BaZrSi2O7 in P2_1/c, monoclinic, temperature: 600 K by r²SCAN → median mean free path of heat-carrying phonons 25 nm, median group velocity of heat-carrying phonons 2.8 km/s, median τ of heat-carrying phonons 6.5 ps
lithium indium double molybdate in C2/c, monoclinic, temperature: 600 K by r²SCAN → median mean free path of heat-carrying phonons 7.4 nm, median group velocity of heat-carrying phonons 2.8 km/s, median τ of heat-carrying phonons 2.5 ps
BaY2PdO5 in P4/mbm, tetragonal, temperature: 300 K by r²SCAN → median mean free path of heat-carrying phonons 9.0 nm, median group velocity of heat-carrying phonons 2.7 km/s, median τ of heat-carrying phonons 3.9 ps
Pt5Se4 in P21/c, at 300 K by r²SCAN → median mean free path of heat-carrying phonons 64 nm, median group velocity of heat-carrying phonons 1.8 km/s, median τ of heat-carrying phonons 34 ps